Computed values

Q: What does LDA give for NbMoSe3S (P3m1)?
A: The DOS at E_F is 0.514 states/eV per atom.

Task: estimate the r²SCAN result for TaMo (Cmmm).
Answer: DOS at E_F 0.701 states/eV per atom, mean Fermi velocity ⟨v_F⟩ 6.707 10⁵ m/s, G_H 74.95 GPa, aggregate Young's modulus Y (VRH) 203.2 GPa, ν_H 0.356 and aggregate compressional wave velocity V_P 4.928 km/s